crystal & symmetry & method & volume [Å³ per atom] \\
\hline
trigonal Ba3Bi2PaO9 (barium bismuth protactinium oxide) & #164 & DFT-r2SCAN & 17.5 \\